harmonic transition-state theory on RPBE//rev-vdW-DF2 predicts that CH2NH2* dissociation into CH2* and NH2* on Ru(10-15) has a log10 of the forward rate constant in s⁻¹ (200 °C) of 3.1, a log10 of the forward rate constant in s⁻¹ (300 °C) of 4.9, a log10 of the forward rate constant in s⁻¹ (400 °C) of 6.3 and a log10 of the backward rate constant in s⁻¹ (300 °C, per site at unit coverages) of -1.1.
harmonic transition-state theory on rev-vdW-DF2 gives SiH2N(CH3)2* dissociation to SiHN(CH3)2* + H* at the (111) surface of molybdenum (remark: this method missed its lab check on barriers) a log10 of the forward rate constant in s⁻¹ (200 °C) of 10.9, a log10 of the forward rate constant in s⁻¹ (300 °C) of 11.4, a log10 of the forward rate constant in s⁻¹ (400 °C) of 11.7 and a log10 of the backward rate constant in s⁻¹ (300 °C, per site at unit coverages) of 9.1.